Crystal, System, Method, Remark, Separation between the Ga under attack and the departing O [Å], Distance of the molecule's sulfur atom from the attacked gallium atom [Å], Internuclear distance r from the transferred H to the S of the attacking molecule [Å], Distance d(O–H) between the leaving and transferred atoms [Å]
amorphous phase of Ga2O3, "reaction Ga-O + H2S → Ga-SH + H-O of one molecule with one Ga-O bond, at one 1.79 Å bond picked for a low transition state and for a low product, with the attacked Ga bonded to 4 O, and the leaving O to 2 Ga at an angle of 103° to the bond, in the product", r2SCAN+rVV10, a learned potential made the glass; other bonds change too; the molecule falls apart with next to no barrier; the attacked bond doesn't fully break, 2.08, 2.33, 3.91, 0.98